Computed values

Cl$_2$Cu (Pnnm), (010) biaxial strain, ε = -3%; rev-vdW-DF2; magnetic moment: 0.28 μB per atom
MoReS$_3$Se (Pm), (001) biaxial strain, ε = +2%; PBE+D3(BJ); volume: 18.1 Å³ per atom